DFT results

According to HSE, Si2CGe (No. 115) (at 7.5 GPa) has a calculated band gap of 0.0 eV.
At the GGA-PBEsol level, AlScN2 (No. 59) (uniaxial strain ε = +1.5% along [100]) shows a calculated band gap of 0.9 eV.
According to HISS, SnHg2SiAs4 (No. 82) has a calculated band gap of 0.4 eV.
When HfS2 (P-3m1) is measured, the band gap is 1.96 eV (n-type). At the evGW0@PBEsol level, HfS2 (No. 166) (ε = +1% along [0001], all other strain components zero) (remark: doubtful: the step to a band edge, which was taken from another method's bands, may not hold here) shows a calculated band gap of 2.1 eV.
At the r²SCAN level, YTi2N3 (P-3m1) (on the lattice of YHf2N3) shows a calculated band gap of 0.0 eV.
At the HISS level, ZrTiMoPd (F-43m) (on the lattice of ZrTiMoCu) shows a calculated band gap of 0.0 eV.
In experiments on GeTe (amorphous), the optical gap is 0.7 eV (298 K, Tauc gap). According to SCAN+rVV10, GeTe (No. 156) has a calculated band gap of 0.0 eV.
At the TASK level, AgKO (No. 129) shows a calculated band gap of 1.0 eV.
At the HSE12s level, AgCd3 (No. 65) shows a calculated band gap of 0.0 eV.
According to PBEsol+SOC, Tl2Se (P-3m1) (on the lattice of In2Se) has a calculated band gap of 0.0 eV.
According to HSE, MgLiKO2 (No. 12) has a calculated band gap of 5.1 eV.
At the HSE level, MoWSiGe3 (No. 8) shows a calculated band gap of 0.0 eV.
According to r²SCAN, Zn5CdMgSe7 (No. 160) has a calculated band gap of 1.6 eV.
According to HSE, SnSrS3 (No. 167) has a calculated band gap of 1.0 eV.
According to rMS-RPBEl, InAlPAs (Pmm2) (-1.5% uniaxial strain along [001]) has a calculated band gap of 1.1 eV.
According to rVV10, HP1-SiS2 (No. 14) (uniaxial strain ε = +1.6% along [010]) has a calculated band gap of 2.9 eV.